CdCu4S8Sn2Zn (P-42m) / r²SCAN / h⁺ polaron eff. mass 0.83 mₑ
BaCeO3 (Pnma) / r²SCAN / h⁺ polaron eff. mass 4.7 mₑ
AlCu2InSe4 (I-4) / r²SCAN / h⁺ polaron eff. mass 1.2 mₑ
AgGeInS4 (I-4) / r2SCAN+rVV10 and r2SCAN / h⁺ polaron eff. mass 2.1 mₑ